First-principles data

At the r2SCAN meta-GGA level, AgCu4Sn (space group F-43m) (remark: without LO-TO splitting) shows a highest zone-center phonon frequency of 309 cm⁻¹.